SiO2 on Si0.5Ge0.5(001) strained to Si, mean line of the regular Ge atoms inside the Si0.5Ge0.5 in a stack / PBEsol ΔSCF on HSE06 geometries (remark: one small model of the interface; the alloy is an ordered stand-in) / Ge 2p core-electron binding energy shift (ΔCEBE) from gas-phase GeH₄ (vacuum-level reference) to the solid (Si₀.₅Ge₀.₅ VBM reference): -7.35 eV